Calculated properties

When an Al atom (in C3H9AlNO; bonded to O and N, and to 2 N of the surface) of the adsorbed product of the step N-AlMe(OiPr)* + NH3 → N-Al(NH2)(OiPr)* + CH4 (earlier: AlMe2(OiPr) monomer binds at N-H and loses Me as CH4) on AlN(10-10), with one NH2 on each top Al and one H on each top N (coverage 1.08 per nm²) is calculated with HSE06 ΔSCF on r²SCAN+rVV10 geometries (remark: its lab check passed, but had no case like this; the product may have lower forms), the Al 2p3/2 BE shift from the substrate signal is 0.29 eV.
When gaseous ZrF2Cl (name: chlorodifluorozirconium) is calculated with ωB97M-V without VV10//ωB97X-D3(BJ) (remark: not checked against measurements), the average static electronic dipole polarizability is 8.51 Å^3.
When a regular C-C bond with added 2 H near the interface of SiO2 on the polar faces of 4H-SiC (model 4) (1.1 Å into the 4H-SiC from interface 1, the Si face, (0001), of 4H-SiC against SiO2) is calculated with DFT-HSE06 (remark: one site in one model; a metastable level; the defect moves or rebonds away from this site; this method missed its lab check), the Fermi level above the 4H-SiC VBM at which charge states +2 and +1 have equal formation energy is 1.08 eV.
When the reaction SiH4(g) → SiH3* + H* (dissociative adsorption; SiH3 goes to the As atom and H to the Ga atom) at two bonded surface atoms (bare Ga and bare As) on bare A face of GaAs(111) reconstructed with 2×2 periodicity (1.66 nm² cell) is calculated with ωB97M-V//r²SCAN+rVV10 (remark: r2SCAN+rVV10 missed its lab check on barriers; a higher saddle may lie on the way), the activation barrier relative to the adsorbed state is 1.12 eV, the relative energy of the transition state (zero = separated reactants) is 0.85 eV, the ΔE‡_rev is 0.83 eV and the overall kinetic barrier (largest cumulative energy climb between any state and a later one) is 1.12 eV.